With TASK, we obtain for an O vacancy near the interface of SiO2 on Si(001) (model 3) (5.6 Å into the amorphous SiO2 from interface 1) (remark: one site in one model; one charge is only metastable; includes a wider rearrangement of the stack; the same calculation in HSE06 missed its lab check) a +2/+1 CTL with respect to the VBM of Si of 1.13 eV, a +2/0 CTL with respect to the VBM of Si of -0.80 eV and a +1/0 CTL with respect to the VBM of Si of -2.72 eV. With TASK, we obtain for the sulfur–oxygen-vacancy complex in the vicinity of the Si(001)–HfO2 interface (0.3 Å into the amorphous HfO2 from interface 1, the upper (001) face of Si against HfO2) (remark: one site in one model; a metastable level in HSE06; includes a wider rearrangement of the stack; the same calculation in HSE06 missed its lab check) a +2/+1 CTL with respect to the VBM of Si of 0.93 eV. Calculations on an O vacancy with added H near the interface of Si4O5N2 on Si(001) (0.6 Å into the Si from interface 2) with TASK (remark: one site in one model; a nearby site is lower; a lower state of another sort isn't counted; the same calculation in HSE06 missed its lab check) yield a +1/0 CTL with respect to the VBM of Si of 0.27 eV. With DFT-HSE06, we obtain for a Si vacancy near the HfSiO4/Si(001) interface (8.6 Å into the Si from interface 1, the upper (001) face of Si against HfSiO4, at a site bonded to 4 Si) (remark: one site in one model; the defect moves or rebonds away from this site; not converged with the cell's size; this method missed its lab check) a 0/-1 CTL with respect to the VBM of Si of 0.65 eV, a CTL (0/-1) depth below the Si CBM of 0.48 eV, a (0/-1) charge transition level above the VBM of amorphous HfSiO4 of 3.49 eV, a (0/-1) charge transition level below the CBM of amorphous HfSiO4 of 2.41 eV, a -1/-2 CTL with respect to the VBM of Si of 1.02 eV and a CTL (-1/-2) depth below the Si CBM of 0.11 eV. Calculations on interstitial O near the interface of Hf0.5Zr0.5O2/SiO2 on Si(001) (0.9 Å into the amorphous SiO2 from interface 1, the upper (001) face of Si against SiO2, bonded to 2 Si at charge +1, bonded to 2 Si at charge -2) with TASK (remark: one site in one model; one charge is only metastable; its rebonding leaves an atom further out short of a bond; the defect moves or rebonds away from this site; not converged with the cell's size; its depth differs with its charge; the same calculation in HSE06 missed its lab check) yield a +1/-2 CTL with respect to the VBM of Si of -0.37 eV and a -1/-2 CTL with respect to the VBM of Si of -1.60 eV. With HISS, we obtain for three-coordinate N bonded to three Si atoms in place of a dangling-bond Si near the Si2N2O/Si(001) boundary (1.0 Å into the Si from interface 2) (remark: one site in one model; the same calculation in HSE06 missed its lab check) a 0/-1 CTL with respect to the VBM of Si of 1.28 eV. With HISS, we obtain for a silicon vacancy near the interface of ZrO2/SiO2 on the (001) surface of Si (1.7 Å into the Si from interface 1, the upper (001) face of Si against SiO2, at a site bonded to 4 Si) (remark: one site in one model; includes a wider rearrangement of the stack; the same calculation in HSE06 missed its lab check) a 0/-1 CTL with respect to the VBM of Si of 0.84 eV.